DFT results

Crystal	Symmetry	Method	Distance to the convex hull [meV/atom]	Cohesive energy per atom [eV/atom]	Crystal density [g cm⁻³]
C10H8N12O2Zn2	C2/c	r2SCAN+rVV10	204	4.91	2.24